Calculated properties

formula, space group, system, theory, result
ITe2Tl5, No. 140, (001) slab, r2SCAN+rVV10, ionization potential 4.6 eV
CCu, No. 164, -, r2SCAN+rVV10, magnetic moment 0.0 μB/atom